Simulation summary

thermally driven ALD of RuAl on (100)-oriented, Al-terminated RuAl with RuO4 pulsed first, Al(N(CH3)2)3 second and H2 third, doses: 10 Pa for 2 s then 100 Pa for 10 s then 100 Pa for 10 s, with 5 s purges by a mean-field microkinetic model on rev-vdW-DF2 (worse than guessing on published processes) (remark: this model missed its lab check; saturation is unsure, as dense layers rebuild the surface; no growth of RuAl, with solid Al2O3 favoured; that may be false, as this functional puts deposition too far uphill) → net Al loading per cycle at T = 100 °C 0.00 atoms/nm², net Ru loading per cycle at T = 100 °C 0.00 atoms/nm², net Al loading per cycle at T = 200 °C 0.00 atoms/nm², net Ru loading per cycle at T = 200 °C 0.00 atoms/nm²
thermal ALD of RhAl on Al/Rh-terminated RhAl(110) from [RhCl(CO)2]2, then Al(CH3CH(CH2)CH3)3, doses: 10 Pa for 2 s then 100 Pa for 10 s, with 5 s purges by a mean-field microkinetic model on optB88-vdW//rev-vdW-DF2 (worse than guessing on published processes) (remark: this model missed its lab check; growth from the precursor alone may be false; the model has no sink for the precursor's carbon, so any that stays limits growth; self-limited growth, with solid C favoured) → net Al loading per cycle at T = 100 °C 2.2 atoms/nm², net Rh loading per cycle at T = 100 °C 2.8 atoms/nm², net Al loading per cycle at T = 200 °C 19 atoms/nm², net Rh loading per cycle at T = 200 °C 19 atoms/nm²
thermal ALD of Al3Ti on Al-terminated Al3Ti(110) from Ti(CH3)2Cp2, then Al(C2H5)3, doses: 10 Pa for 2 s then 100 Pa for 10 s, with 5 s purges by a mean-field microkinetic model on r²SCAN+rVV10//rev-vdW-DF2 (worse than guessing on published processes) (remark: this model missed its lab check; the model has no sink for the precursor's carbon, so any that stays limits growth; saturation is unsure, as dense layers rebuild the surface; no growth of Al3Ti, with solid TiC favoured; that may be false, as this functional puts deposition too far uphill) → net Al loading per cycle at T = 400 °C 0.00 atoms/nm², net Ti loading per cycle at T = 400 °C 0.00 atoms/nm²
three-step thermal ALD of CoAl from successive exposures of Al/Co-terminated CoAl(110) to [Co(iPr-dad)2], AlCl3 and H2, doses: 10 Pa for 2 s then 100 Pa for 10 s then 100 Pa for 10 s, with 5 s purges, iPr-dad: 1,4-diisopropyl-1,4-diazabutadiene by a mean-field microkinetic model on optB88-vdW//rev-vdW-DF2 (worse than guessing on published processes) (remark: this model missed its lab check; the model has no sink for the precursor's carbon, so any that stays limits growth; no growth of CoAl, with solid AlN favoured; that may be false, as this functional puts deposition too far uphill; not yet steady) → net Al loading per cycle at T = 200 °C 0.00 atoms/nm², net Co loading per cycle at T = 200 °C 0.035 atoms/nm²
thermal ALD of IrAl on Al/Ir-terminated IrAl(110) from Ir(C2H4)2Cp, then Al(CH3)3, doses: 10 Pa for 2 s then 100 Pa for 10 s, with 5 s purges by a mean-field microkinetic model on rev-vdW-DF2 (worse than guessing on published processes) (remark: this model missed its lab check; the model has no sink for the precursor's carbon, so any that stays limits growth; no growth of IrAl, with solid C favoured; that may be false, as this functional puts deposition too far uphill; the co-reactant alone keeps depositing its own metal; not yet steady) → net Al loading per cycle at T = 300 °C 0.0066 atoms/nm², net Ir loading per cycle at T = 300 °C 0.00 atoms/nm²
thermal ALD of TiAl on Al-terminated γ-TiAl(110) from Ti(N(CH3)2)2Cl2, then Al(CH3)3, doses: 10 Pa for 2 s then 100 Pa for 10 s, with 5 s purges by a mean-field microkinetic model on RPBE//rev-vdW-DF2 (worse than guessing on published processes) (remark: this model missed its lab check; growth from the precursor alone may be false; the model has no sink for the precursor's carbon, so any that stays limits growth; saturation is unsure, as dense layers rebuild the surface; no growth of TiAl, with solid C favoured; that may be false, as this functional puts deposition too far uphill; the co-reactant alone keeps depositing its own metal; not yet steady) → net Al loading per cycle at T = 300 °C 0.30 atoms/nm², net Ti loading per cycle at T = 300 °C 0.00 atoms/nm²
thermal ALD recipe for Al3Sc with ScI3 first, Al(N(CH3)2)3 second and H2 third on (111)-oriented, Al/Sc-terminated Al3Sc, doses: 10 Pa for 2 s then 100 Pa for 10 s then 100 Pa for 10 s, with 5 s purges by a mean-field microkinetic model on RPBE//rev-vdW-DF2 (worse than guessing on published processes) (remark: this model missed its lab check; saturation is unsure, as dense layers rebuild the surface; no growth of Al3Sc; that may be false, as this functional puts deposition too far uphill) → net Al loading per cycle at T = 100 °C 0.00 atoms/nm², net Sc loading per cycle at T = 100 °C 0.00 atoms/nm², net Al loading per cycle at T = 200 °C 0.00 atoms/nm², net Sc loading per cycle at T = 200 °C 0.00 atoms/nm², net Al loading per cycle at T = 300 °C 0.024 atoms/nm², net Sc loading per cycle at T = 300 °C 0.0080 atoms/nm²
thermal ALD of CuAl2 on Al-terminated θ-CuAl2(001) from [CuCl]3, then AlI3, then H2, doses: 10 Pa for 2 s then 100 Pa for 10 s then 100 Pa for 10 s, with 5 s purges by a mean-field microkinetic model on rev-vdW-DF2 (worse than guessing on published processes) (remark: this model missed its lab check; growth from the precursor alone may be false; saturation is unsure, as dense layers rebuild the surface; by-products leave only because the model's crowding weakens their binding; self-limited growth, off the film's composition) → net Al loading per cycle at T = 200 °C 0.00 atoms/nm², net Cu loading per cycle at T = 200 °C 2.4 atoms/nm², net Al loading per cycle at T = 300 °C 0.00 atoms/nm², net Cu loading per cycle at T = 300 °C 6.7 atoms/nm², net Al loading per cycle at T = 400 °C 0.00 atoms/nm², net Cu loading per cycle at T = 400 °C 9.6 atoms/nm²
three-pulse thermal ALD process for Al3Ta with TaF5 first, Al(CH3)2Cl second and H2 third on Al-terminated Al3Ta(110), doses: 10 Pa for 2 s then 100 Pa for 10 s then 100 Pa for 10 s, with 5 s purges by a mean-field microkinetic model on r²SCAN+rVV10//rev-vdW-DF2 (worse than guessing on published processes) (remark: this model missed its lab check; saturation is unsure, as dense layers rebuild the surface; growth, off the film's composition, with solid C favoured; the co-reactant alone keeps depositing its own metal; the cycles swing, perhaps falsely, and their mean is taken) → net Al loading per cycle at T = 400 °C 2.9 atoms/nm², net Ta loading per cycle at T = 400 °C 0.18 atoms/nm²
thermal ALD of NiAl on Al/Ni-terminated NiAl(110) from Ni(CH2CHCH2)Cp, then Al(C2H5)3, doses: 10 Pa for 2 s then 100 Pa for 10 s, with 5 s purges by a mean-field microkinetic model on RPBE//rev-vdW-DF2 (worse than guessing on published processes) (remark: this model missed its lab check; the model has no sink for the precursor's carbon, so any that stays limits growth; no growth of NiAl, with solid C favoured; that may be false, as this functional puts deposition too far uphill; not yet steady) → net Al loading per cycle at T = 400 °C 0.0091 atoms/nm², net Ni loading per cycle at T = 400 °C 0.00 atoms/nm²